{"compound": "Sc2Ru5B2Sb", "space_group": "#127", "method": "r2SCAN meta-GGA", "imaginary part of the interband dielectric function at 3 eV": 19, "imaginary part of the interband dielectric function at 5 eV": 12}
{"compound": "YRhGe3", "space_group": "#31", "method": "r2SCAN meta-GGA", "imaginary part of the interband dielectric function at 0.5 eV": 63, "imaginary part of the interband dielectric function at 0.75 eV": 53, "imaginary part of the interband dielectric function at 1 eV": 41, "imaginary part of the interband dielectric function at 1.25 eV": 36, "imaginary part of the interband dielectric function at 1.5 eV": 26, "imaginary part of the interband dielectric function at 2 eV": 23}
{"compound": "Pd6Ge2P", "space_group": "#189", "method": "r2SCAN meta-GGA", "imaginary part of the interband dielectric function at 0.5 eV": 28, "imaginary part of the interband dielectric function at 0.75 eV": 24, "imaginary part of the interband dielectric function at 1 eV": 22, "imaginary part of the interband dielectric function at 1.25 eV": 27, "imaginary part of the interband dielectric function at 1.5 eV": 28, "imaginary part of the interband dielectric function at 2 eV": 29}
{"compound": "Fe7Al2", "space_group": "P-3m1", "method": "r2SCAN meta-GGA", "imaginary part of the interband dielectric function at 3 eV": 13, "imaginary part of the interband dielectric function at 5 eV": 6.1}
{"compound": "Sr2PtSn3", "space_group": "#69", "method": "r2SCAN meta-GGA", "imaginary part of the interband dielectric function at 0.5 eV": 31, "imaginary part of the interband dielectric function at 0.75 eV": 23, "imaginary part of the interband dielectric function at 1 eV": 18, "imaginary part of the interband dielectric function at 1.25 eV": 12, "imaginary part of the interband dielectric function at 1.5 eV": 12, "imaginary part of the interband dielectric function at 2 eV": 19}
{"compound": "MnNi2Au", "space_group": "#123", "method": "r2SCAN meta-GGA", "imaginary part of the interband dielectric function at 3 eV": 16, "imaginary part of the interband dielectric function at 5 eV": 5.0}
{"compound": "La2Ni2Pt5In", "space_group": "#127", "method": "r2SCAN meta-GGA", "imaginary part of the interband dielectric function at 0.5 eV": 68, "imaginary part of the interband dielectric function at 0.75 eV": 49, "imaginary part of the interband dielectric function at 1 eV": 47, "imaginary part of the interband dielectric function at 1.25 eV": 35, "imaginary part of the interband dielectric function at 1.5 eV": 31, "imaginary part of the interband dielectric function at 2 eV": 24}
{"compound": "Mg6Cu7", "space_group": "#166", "method": "r2SCAN meta-GGA", "imaginary part of the interband dielectric function at 0.5 eV": 118, "imaginary part of the interband dielectric function at 0.75 eV": 48, "imaginary part of the interband dielectric function at 1 eV": 37, "imaginary part of the interband dielectric function at 1.25 eV": 29, "imaginary part of the interband dielectric function at 1.5 eV": 24, "imaginary part of the interband dielectric function at 2 eV": 13}
{"compound": "La4Ni3Zn", "space_group": "#25", "method": "r2SCAN meta-GGA", "imaginary part of the interband dielectric function at 0.5 eV": 72, "imaginary part of the interband dielectric function at 0.75 eV": 51, "imaginary part of the interband dielectric function at 1 eV": 38, "imaginary part of the interband dielectric function at 1.25 eV": 29, "imaginary part of the interband dielectric function at 1.5 eV": 26, "imaginary part of the interband dielectric function at 2 eV": 20}
{"compound": "YIrSi2", "space_group": "#63", "method": "r2SCAN meta-GGA", "imaginary part of the interband dielectric function at 3 eV": 9.7, "imaginary part of the interband dielectric function at 5 eV": 8.0}
{"compound": "CaCu4Sn2", "space_group": "I4/mcm", "method": "r2SCAN meta-GGA", "imaginary part of the interband dielectric function at 0.5 eV": 24, "imaginary part of the interband dielectric function at 0.75 eV": 25, "imaginary part of the interband dielectric function at 1 eV": 19, "imaginary part of the interband dielectric function at 1.25 eV": 18, "imaginary part of the interband dielectric function at 1.5 eV": 14, "imaginary part of the interband dielectric function at 2 eV": 21}
{"compound": "NpPd2Si2", "space_group": "I4/mmm", "method": "r2SCAN meta-GGA", "imaginary part of the interband dielectric function at 0.5 eV": 60, "imaginary part of the interband dielectric function at 0.75 eV": 42, "imaginary part of the interband dielectric function at 1 eV": 29, "imaginary part of the interband dielectric function at 1.25 eV": 23, "imaginary part of the interband dielectric function at 1.5 eV": 19, "imaginary part of the interband dielectric function at 2 eV": 13}